Calculated properties

Formula, Case, Method, Remark, Initial-state ΔBE(O 1s) vs. the O mean in the defect-free film [eV], Initial-state chemical shift of the O 1s XPS binding energy from the same atom's defect-free value [eV]
non-crystalline InGaZnO4 formed by cooling at 270 kelvin per picosecond, "O atom (bonded to 1 In, 1 Ga and 2 Zn; 3.41 Å from the defect) at interstitial H (charge -1; as H on metal; nearest metals Zn at 1.7 Å, In at 1.8 Å, Ga at 2.5 Å, Zn at 3.3 Å and Zn at 3.3 Å)", r2SCAN, "not checked against measurements; a learned potential made the glass; usually not the lowest form at this charge; without the cell's charged background, about 0.2 eV higher per unit of positive charge; with the core hole its sign may differ", 0.35, 0.10